Computed values

| Compound | Space group | Method | Result |
|---|---|---|---|
| RbIrSe2 | P-3m1 | PBEsol | lowest optical phonon at the zone centre (negative if imaginary) 66.57 cm⁻¹ |
| SrCu2 | Fd-3m, no. 227 | r2SCAN | formation energy 0.1 eV/atom |